First-principles data

In experiments on GaP (F-43m), the ionisation energy is 6.01 eV.
Q: What does DFT (LDA) give for wurtzite GaP(11-20) surface (P6_3mc) (5.7 Å film)?
A: The valence band maximum below the vacuum level is 5.86 eV.